{"formula": "Hf2ZrSeS5", "sg": "No. 8", "xc": "HSE06", "remark": "doubtful: it includes the strain energy of another functional's geometry", "mixing energy relative to Hf2ZrS6 and Hf2ZrSe6 in the Cm structure [meV/atom]": 0.397}
{"formula": "Hf2ZrSe4S2", "sg": "No. 8", "xc": "vdW-DF2", "remark": "doubtful: it includes the strain energy of another functional's geometry", "mixing energy relative to Hf2ZrS6 and Hf2ZrSe6 in the Cm structure [meV/atom]": 5.467}